First-principles data

1. GaNbO$_4$ (C2/m): HSE06 magnetic moment per atom 0.00 μB per atom